Y<sub>5</sub>AuIn<sub>4</sub> (P4/mmm, No. 123) by r2SCAN -> net magnetization 0.01 μ_B/atom
LiNbI6 (C2/m) by r²SCAN+rVV10 -> hole DOS effective mass 2.1 m_0, hole effective density of states (Nv) at 300 K 7.7e+19 cm⁻³, ΔE(VB1–VB2) 0.04 eV
Cs<sub>3</sub>Ag<sub>2</sub>PbCl<sub>9</sub> (P-3m1, No. 164) by HSE06 -> max. abs. magnetic moment per Ag atom (within atomic spheres) 0.22 μ_B, max. abs. magnetic moment per Cl atom (within atomic spheres) 0.13 μ_B
Cs<sub>2</sub>PbO<sub>3</sub> (Cmcm, No. 63) by r2SCAN -> slope of E<sub>g</sub> versus pressure 66.6 meV/GPa, calculated dE_g/d ln V -2.79 eV, calculated derivative of the smallest direct gap with respect to ln V -2.93 eV, hydrostatic bulk modulus 41.9 GPa
V<sub>3</sub>O<sub>2</sub>F<sub>5</sub> (Immm, No. 71) by r²SCAN+U shifted to the HSE06 gap -> refractive index at 589 nm for light polarized along a 1.64, refractive index for 589 nm light polarised parallel to the b-axis 1.79, n<sub>c</sub>(589 nm) 1.59
Ni<sub>2</sub>PtZn (P4/mmm, No. 123) by r2SCAN -> ρλ figure of merit along the worst transport axis 9.59 ×10⁻¹⁶ Ω m², current spin polarization 24 %
Ba<sub>3</sub>Sr(C<sub>2</sub>O<sub>4</sub>)<sub>4</sub> (P1, No. 1) by r2SCAN -> energy above hull (E<sub>hull</sub>) 85 meV atom⁻¹, cohesion energy 6.04 eV/atom, crystallographic density D<sub>x</sub> 3.44 g/cm^3
SrIr<sub>6</sub>Si<sub>4</sub> (P-6m2, No. 187) by r2SCAN -> density of states at the Fermi level with spin-orbit coupling 0.31 per eV per atom
YCuGa (Pnma, No. 62) by r2SCAN -> ρλ figure of merit along the worst transport axis 22.5 ×10⁻¹⁶ Ω m²
Zr<sub>4</sub>CuC<sub>2</sub>N (R-3m, No. 166) by r2SCAN -> electron occupation of the 2p subshell per nitrogen atom 4.2, DOS-weighted average of E − E<sub>F</sub> over occupied N 2p states -4.58 eV
Fe<sub>4</sub>Te<sub>3</sub>Se (Cmm2, No. 35) by r²SCAN+rVV10 -> E<sub>form</sub> -0.17 eV/atom
Ba<sub>2</sub>Ag<sub>4</sub>Bi<sub>3</sub>Sb (P-4m2, No. 115) by r²SCAN+rVV10 -> interband imaginary permittivity ε″ at 3 eV 14, interband imaginary permittivity ε″ at 5 eV 6.8